DFT results

1. orthorhombic RhYGe2 in Cmcm: r2SCAN density 7.31 g/cm³, energy above competing phases 56 meV/atom, cohesive energy 5.17 eV/atom, states at Fermi level 0.38 per eV per atom
2. GdAg16Hg7GaGe7Te16Se16 in P2: r2SCAN+rVV10 density 6.53 g/cm³, energy above competing phases 62 meV/atom, cohesive energy 2.94 eV/atom
3. monoclinic Ti2Sc4C5 in C2/m: r2SCAN density 3.82 g/cm³, energy above competing phases 66 meV/atom, cohesive energy 6.48 eV/atom, states at Fermi level 0.11 per eV per atom
4. TiO2 in P21/c: r2SCAN density 4.30 g/cm³, energy above competing phases 13 meV/atom, cohesive energy 6.77 eV/atom [experiment: TiO2 (phase not stated): density 4.2 g/cm³ (300 K), cohesive energy 1913 kJ/mol (enthalpy of atomisation at 298.15 K)]
5. monoclinic Zr8GeSi7 in P2_1/m: r2SCAN density 5.82 g/cm³, energy above competing phases 1 meV/atom, cohesive energy 6.10 eV/atom, states at Fermi level 0.21 per eV per atom
6. tetragonal SnPb2O6 in P4_2/mnm: r2SCAN density 8.67 g/cm³, energy above competing phases 9 meV/atom, cohesive energy 4.14 eV/atom
7. hexagonal In3Zr6C4 in P6_3/mmc: r2SCAN density 6.94 g/cm³, energy above competing phases 23 meV/atom, cohesive energy 6.34 eV/atom, states at Fermi level 0.38 per eV per atom
8. orthorhombic YGe in Cmcm: r2SCAN density 5.87 g/cm³, energy above competing phases 28 meV/atom, cohesive energy 4.95 eV/atom, states at Fermi level 0.46 per eV per atom
9. NaHf2Ta2Al13Si in P4/nmm: r2SCAN density 5.83 g/cm³, cohesive energy 4.62 eV/atom, states at Fermi level 0.173 per eV per atom
10. orthorhombic GeOsSe in Pca2_1: r2SCAN+rVV10 density 10.89 g/cm³, energy above competing phases 311 meV/atom, cohesive energy 4.99 eV/atom, states at Fermi level 0.13 per eV per atom
11. Cs6Hg3F2 in P4/mbm: r2SCAN+rVV10 density 5.40 g/cm³, energy above competing phases 144 meV/atom, cohesive energy 1.84 eV/atom, states at Fermi level 0.56 per eV per atom
12. orthorhombic Al3AsS3 in Cmc2_1: r2SCAN density 2.66 g/cm³, energy above competing phases 20 meV/atom, cohesive energy 4.26 eV/atom